DFT results

compound, system, method, remark, ¹¹⁵In quadrupolar coupling constant C_Q [MHz], electric field gradient asymmetry parameter
a-InGaO (In:Ga = 1:2), "In atom (bonded to 5 O; 3.17 Å from the defect) at an O vacancy (charge 0; the missing O was bonded to 1 In and 2 Ga; nearest metals Ga at 1.5 Å, In at 1.9 Å, Ga at 2.4 Å, In at 3.2 Å and Ga at 3.6 Å)", r2SCAN, "such values missed their lab check, which had only other elements; a learned potential made the glass", -269, 0.47